We ran DD-RSH-CAM on Se vacancy in 1T-SnSe2 in P-3m1 (remark: further charges may be stable) and found that its (2+/0) charge transition level above the VBM is 0.99 eV and its (2+/0) charge transition level below the CBM is 0.46 eV.
When V(P) in tetragonal ZnBaPF in P4/nmm, no. 129 is calculated with r2SCAN with HSE06 band edges (remark: further charges may be stable), the (+/0) charge transition level above the VBM is 1.21 eV and the (+/0) charge transition level below the CBM is 0.01 eV.
When Sc(Ag) in 3R-ScAgO₂ is calculated with HSE06, the (2+/+) charge transition level above the VBM is 1.86 eV, the (2+/+) charge transition level below the CBM is 1.65 eV, the (+/0) charge transition level above the VBM is 2.45 eV and the (+/0) charge transition level below the CBM is 1.06 eV.
When In(Cd) in orthorhombic CdCu₂GeTe₂Se₂ in Fmm2, no. 42 is calculated with HSE06, the (+/0) charge transition level above the VBM is 0.59 eV and the (+/0) charge transition level below the CBM is 0.02 eV.